## cubic WO3
DFT (PBEsol) results
total-energy difference E − E_Im-3: 0.64 meV per atom